Simulation summary

At the PBEsol level, a neutral missing selenium atom (next to 3 Ba and 3 Ca) in ordered Ba0.25Ca0.75Se [No. 194] (pure-element reservoirs, 48-atom supercell) shows an energy of formation of 4.45 eV. At the r2SCAN level, a neutral missing hafnium atom in HfZrCSb [No. 164] (pure-element reservoirs, 32-atom supercell) shows an energy of formation of 3.63 eV. According to r²SCAN+D3(BJ), a neutral Se vacancy (site 1 of 3) in Hf4S5Se3 [P3m1] (36-atom cell, from the pure elements) has an energy of formation of 3.91 eV. At the PBEsol level, neutral manganese on the sulfur site in Zr6MnS2 [No. 157] (pure-element reservoirs, 27-atom supercell) shows an energy of formation of 4.14 eV. At the LDA level, a neutral missing oxygen atom (next to 2 Ca and 2 Sn) in calcium metastannate (CaSnO3) [No. 14] (pure-element reservoirs, 40-atom supercell) (remark: doubtful: it includes the strain energy of another functional's geometry) shows an energy of formation of 4.75 eV. At the HSE06 level, a neutral missing niobium atom (site 1 of 2) in columbium carbide (NbC) [No. 194] (supercell size: 48 atoms, chemical potential limit: Nb-rich) (remark: doubtful: it includes the strain energy of another functional's geometry) shows an energy of formation of 5.31 eV. According to PBEsol, a neutral Y vacancy (site 2 of 2) in CaY2ZrP4 [P2/m] (32-atom cell, from the pure elements) has an energy of formation of 7.22 eV. According to PBEsol, a neutral missing lanthanum atom (next to 5 As and 1 Bi) in La5As4Bi [No. 139] (pure-element reservoirs, 30-atom supercell) has an energy of formation of 5.18 eV. At the PBEsol level, neutral interstitial carbon in Ti8C4O3 [No. 12] (pure-element reservoirs, 30-atom supercell) shows an energy of formation of -1.56 eV. At the r2SCAN level, neutral zinc on the zirconium site (13-fold site) in Zr4AgZn [No. 123] (pure-element reservoirs, 24-atom supercell) shows an energy of formation of 0.15 eV. According to r2SCAN, a neutral Pd-on-Bi antisite in TaPd6Bi [P4/mmm] (32-atom cell, from the pure elements) has an energy of formation of -0.43 eV. According to r2SCAN, a neutral missing zinc atom in Pd2AgZn [No. 225] (pure-element reservoirs, 32-atom supercell) has an energy of formation of 2.33 eV. According to r2SCAN, neutral interstitial carbon in Ti8GaC4 [No. 87] (pure-element reservoirs, 26-atom supercell) has an energy of formation of -0.57 eV. At the HSE06 level, a neutral missing oxygen atom (3-fold site) in Li2NiCuO4 [No. 10] (pure-element reservoirs, 32-atom supercell) (remark: doubtful: it includes the strain energy of another functional's geometry) shows an energy of formation of -0.04 eV. At the r²SCAN+rVV10 level, a neutral interstitial hydrogen atom in ordered Hf1.5Zr0.5N [No. 12] (pure-element reservoirs, 36-atom supercell) (remark: doubtful: it includes the strain energy of another functional's geometry) shows an energy of formation of -1.22 eV. At the PBEsol level, a neutral missing vanadium atom (site 3 of 7) in V13Mo3 [No. 38] (supercell size: 32 atoms, chemical potential limit: Mo-rich) shows an energy of formation of 2.90 eV.